α-cristobalite SiO2(101) surface with a coverage of 4.9 F/nm², etch step (*O)3SiF + HF(g) + HF(g) → (*O)2SiF2 + *OH + HF(g) (HF breaking the Si-O back bond, with a second HF as the proton's relay), periodic slab with a lateral area of 1.63 nm² by r2SCAN+rVV10 (remark: not checked against measurements) → E(slab with both reactants co-adsorbed) − E(slab) − ΣE(isolated molecules) -0.74 eV, E(separated products) − E(separated reactants) 0.03 eV, ΔEr for the most favorable site identified (isolated reactants → isolated products) -0.40 eV, adsorbed product complex energy with respect to the isolated reactants -0.33 eV